First-principles data

* La-Ta-Ru compound LaTa2Ru3 (P4/mmm, No. 123): r²SCAN crystal density 12.41 g/cm3, energy relative to competing phases 13 meV/atom, cohesive energy per atom 6.83 eV per atom, DOS at EF 0.62 per eV per atom
* ErTmAu2 (Fm-3m): r²SCAN (remark: 4f moments left out) magnetization M 0.00 μB/atom